{"formula": "Bi2SbSe3", "sg": "P-3m1", "xc": "r²SCAN+D4", "theoretical density [g/cc]": 7.20, "density of states at the Fermi energy [per eV per atom]": 0.039}
{"formula": "GdO(NO2)", "sg": "Aem2", "xc": "HSE06", "theoretical bandgap energy [eV]": 4.0}
{"formula": "SrCa7Sn4Se16", "sg": "C2/m", "xc": "HSEsol", "theoretical bandgap energy [eV]": 1.2}
{"formula": "Ho3GaS6", "sg": "Cmc21", "xc": "r²SCAN", "clamped-ion permittivity ε∞ computed with the r2SCAN functional": 6.02}
{"formula": "ZrNiIr (121)", "sg": "Imma", "case": "spin polarization neglected", "xc": "r²SCAN", "surface energy γ [J m-2]": 2.3}
{"formula": "base-centered orthorhombic (BCO) titanium nickelide (010)", "case": "spin polarization neglected", "xc": "r²SCAN", "surface energy γ [J m-2]": 1.9}
{"formula": "Bi3SbTe6", "sg": "R-3m", "case": "sulfur interstitial (S_i)", "xc": "the study of a defect (r²SCAN+rVV10, against HSE06's band edges)", "defect formation energy (DFE) with EF at the center of the band gap, under defect-favoring growth conditions [eV]": 1.56, "ΔEf of the interstitial (EF at mid-gap, μ of the pure element) [eV]": 1.22}
{"formula": "BiCrSb14Te24", "sg": "Cm", "case": "gap: HSE06, wavelength: 589, thickness: 500", "xc": "r²SCAN+rVV10 with independent particles and HSE06's gap, at long wavelengths", "static refractive index in the independent-particle approximation": 5.77, "independent-particle birefringence Δn in the long-wavelength limit": 0.508}
{"formula": "ErCuGe", "sg": "P63mc", "xc": "PBEsol", "remark": "4f moments left out", "total magnetic moment per atom [μ_B/atom]": 0.0}
{"formula": "Hf3BN2", "sg": "Immm", "xc": "r²SCAN", "remark": "96% if the elements aren't told apart", "Wulff area ratio A_{hkl}/A_total for the dominant form [%]": 62}
{"formula": "M-terbium orthotantalate", "xc": "r²SCAN", "cell volume per atom [Å^3/atom]": 12}
{"formula": "Ti3SiO (010)", "sg": "Cmcm", "xc": "r²SCAN", "workfunction [eV]": 3.8}
{"formula": "Pd15P2", "sg": "R-3", "xc": "r²SCAN+rVV10", "theoretical bandgap energy [eV]": 0.0}
{"formula": "Hf4ZnN2", "sg": "R-3m", "xc": "r²SCAN+rVV10", "total magnetic moment per atom [μ_B/atom]": 0.0}
{"formula": "AgCd2AlTe4", "sg": "I-42m", "case": "vanadium replacing aluminum", "xc": "the study of a defect (r²SCAN+rVV10, against HSE06's band edges)", "defect formation energy (DFE) with EF at the center of the band gap, under defect-favoring growth conditions [eV]": 0.91}
{"formula": "Nb5Ge3 (112)", "sg": "I4/mcm", "xc": "r²SCAN", "workfunction [eV]": 3.8}
{"formula": "Pr2CdSi2", "sg": "P4/mbm", "xc": "r²SCAN", "formation energy per atom [eV/atom]": -0.7}
{"formula": "eta-Hf3N2", "sg": "R-3m", "case": "dilute limit of W doping", "xc": "r²SCAN", "W solution enthalpy [eV]": 1.55, "enthalpy of solution of W at saturation [eV]": 1.61, "relaxation volume of the W solute [Å³]": -5.9}
{"formula": "ScZr5N4", "sg": "C2/m", "xc": "r²SCAN", "cell volume per atom [Å^3/atom]": 14}
{"formula": "ordered Cd0.75Zn0.25Te", "sg": "I-42m", "case": "interstitial cadmium (Cd_i)", "xc": "r²SCAN, against HSE06's band edges", "donor ionization energy ΔED from the conduction band edge [eV]": 0.27, "distance of the deepest charge transition level from the closer band edge [eV]": 0.41}
{"formula": "Fe2Co13", "sg": "P-1", "xc": "r²SCAN", "total magnetic moment per atom [μ_B/atom]": 2.0}
{"formula": "AgMg2InS4 (010)", "sg": "Pmn21", "xc": "r²SCAN", "surface energy γ [J m-2]": 0.5}
{"formula": "witherite (barium carbonate)", "sg": "Pnma", "case": "gap: HSE06, wavelength: 589, thickness: 500", "xc": "r²SCAN", "theoretical Kane energy EP of the lowest direct interband transition [eV]": 0.00}
{"formula": "Na7Sr8Mn8FeH48", "sg": "P1", "xc": "r²SCAN", "shear modulus [GPa]": 22, "Young modulus [GPa]": 56}